First-principles data

Formula	Space group	System	Theory	Remark	Result
TaN	P-62m	S trapped at a vacancy of N, S next to 5 Ta and 2 N	DFT (r2SCAN)	not checked against measurements; the small cell strains the interstitial, raising its energy	vacancy trapping energy of interstitial sulfur neglecting zero-point energy (positive when trapping is favorable) 4.00 eV; ZPE-corrected binding energy of interstitial sulfur to the vacancy (positive for attraction) 4.00 eV
AuAl2	Fm-3m, No. 225	S at a vacancy trap on the Al sublattice, 4 Au and 6 Al around the sulfur atom	r²SCAN+rVV10 on rescaled r²SCAN geometries	not checked against measurements; the lowest interstitial has a host atom off its site, which may take a high barrier to reach; in the undisturbed crystal it would dissolve less, bind to vacancies more strongly and perhaps move faster	vacancy trapping energy of interstitial sulfur neglecting zero-point energy (positive when trapping is favorable) 2.06 eV; energy released when the vacancy captures an interstitial S atom (positive if exothermic, with r²SCAN zero-point correction) 2.07 eV
TiAl3	I4/mmm, No. 139	S at a vacancy trap on the Ti sublattice, 3 Ti and 9 Al around S, with one Al hop giving V_Al + Al_Ti	PBEsol on rescaled r²SCAN geometries	not checked against measurements	vacancy trapping energy of interstitial sulfur neglecting zero-point energy (positive when trapping is favorable) 2.59 eV; energy released when the vacancy captures an interstitial S atom (positive if exothermic, with r²SCAN zero-point correction) 2.62 eV